First-principles data

Tl2Te3 in #12 / DFT (PBEsol) / lattice constant a: 10.31 Å / lattice constant b: 8.128 Å / lattice constant c: 4.268 Å
SrZn3Ga2 in #191 / r2SCAN+D3(BJ)-ATM / density of states within about 0.4 eV of the Fermi level: 0.302 states/eV per atom